Calculated properties

With GGA-PBEsol, we obtain for ordered Cd$_{0.25}$Zn$_{0.75}$Se (No. 160) ((11$\bar{2}$0) in-plane biaxial strain of -2.4%) an energy relative to the unstrained cell of 9.244 meV/atom and a mean in-plane stress, positive in tension of -2.598 GPa.
Calculations on CuAu-ordered GaAlAs2 (P-4m2) with GGA-PBEsol yield a lattice constant a of 4.014 Å, a lattice constant c of 5.664 Å, a density of 4.486 g/cm³, a mean distance to the nearest neighbour of 2.456 Å, a shortest distance from As to its first shell of neighbours of 2.456 Å and a longest distance from As to its first shell of neighbours of 2.456 Å.
Calculations on Sr$_{2}$Ir$_{2}$AlSi (No. 99) with TPSS yield a calculated band gap of 0.00 eV.
With MS2, we obtain for ordered HfIn$_{0.5}$Ga$_{0.5}$ (No. 123) a volume of 19.2 Å³ per atom.
Calculations on Ti$_{4}$CuZn (No. 123) with r2SCAN+SOC yield an energy of formation of -0.16 eV per atom.
With HSE, we obtain for Ce$_{3}$GaN (No. 221) a net moment of 0.64 μB per atom.
Calculations on NaAgSe (No. 216) with TASK yield a mean electron mass of 0.16 electron masses.
With HSE06+D3(BJ), we obtain for As$_{4}$O$_{2}$SeS$_{3}$ (No. 1) (remark: doubtful: the cell and its end members may not have kept one structure) an energy of mixing from As2OS2 and As2OSe2 in the P1 structure of 5.521 meV/atom.
Calculations on GaAl$_{2}$N$_{3}$ (No. 119) (at 1.5 GPa) with r²SCAN yield a lattice constant a of 3.116 Å, a lattice constant c of 13.18 Å, a density of 4.300 g/cm³, a mean distance to the nearest neighbour of 1.896 Å, a shortest distance from Al to its first shell of neighbours of 1.885 Å and a longest distance from Al to its first shell of neighbours of 1.892 Å.
Calculations on ordered Ba$_{0.5}$Sr$_{0.5}$F (No. 166) ((0001) in-plane biaxial strain of +1.5%) with HSE yield a lowest optical phonon at the zone centre (negative if imaginary) of 72.42 cm⁻¹.
Calculations on HfTeSe (No. 12) with rVV10 yield a volume of 28.8 Å³ per atom.
Calculations on monoclinic SiAs (C2/m) (at 1.5 GPa) with r2SCAN+D3(BJ)+SOC yield a volume of 21.5 Å³ per atom.
Calculations on MgLaPt$_{2}$Zn$_{2}$ (No. 164) with vdW-DF2 yield an energy of formation of -0.90 eV per atom.
With GGA-PBEsol, we obtain for ordered Ba$_{0.5}$Ca$_{0.5}$IrGe$_{3}$ (No. 38) (at 6 GPa) a density of states within about 0.2 eV of the Fermi level of 0.354 states/eV per atom.
Calculations on TiWN (No. 157) with MACE-MPA-0 (machine-learned potential) yield an energy of formation of -0.83 eV per atom.
With SCAN+rVV10, we obtain for Zn2PtAg (P4/mmm) a calculated band gap of 0.00 eV.
With mTASK, we obtain for ScZnAlO$_{4}$ (No. 160) a mean electron mass of 0.48 electron masses.
With rev-vdW-DF2, we obtain for CdN6 (C2) a volume of 14.1 Å³ per atom.
With LDA+SOC, we obtain for WMoCSi (Pmm2) a calculated band gap of 0.00 eV.
With r²SCAN, we obtain for Sc$_{4}$AsSe$_{3}$ (No. 65) a volume of 20.5 Å³ per atom.
Calculations on BeCd$_{5}$Te$_{6}$ (No. 146) with r²SCAN yield a density of 5.647 g/cm³, a mean distance to the nearest neighbour of 2.678 Å, a lattice constant a of 7.819 Å, a lattice constant c of 22.27 Å and a mean distance from the Be site to its 4 nearest neighbours of 2.503 Å.
Calculations on YScN$_{2}$ (No. 59) ((001) in-plane biaxial strain of +0.75%) with r²SCAN yield a longest distance from Sc to its first shell of neighbours of 2.386 Å and a strain normal to the (001) plane of -0.346 %.
Calculations on Zn$_{2}$AlBiO$_{6}$ (No. 146) with GGA-PBEsol yield a bulk modulus of 158 GPa.
Calculations on PdCu$_{2}$ (No. 12) (+2.4% [100] uniaxial strain) with MACE-MPA-0 (machine-learned potential) yield a lowest optical phonon at the zone centre (negative if imaginary) of 99.23 cm⁻¹.